First-principles data

orthorhombic Zn₂NiSr₃ in Pnma, No. 62 by r²SCAN → mean atoms-in-molecules (AIM) basin volume for Sr 24.7 Å³, mean atoms-in-molecules (AIM) basin volume for Ni 27.3 Å³, mean atoms-in-molecules (AIM) basin volume for Zn 39.0 Å³
orthorhombic RuMo₅Nb₆ in Immm, No. 71 by r²SCAN → imaginary part of the interband dielectric function at 3 eV 22, imaginary part of the interband dielectric function at 5 eV 20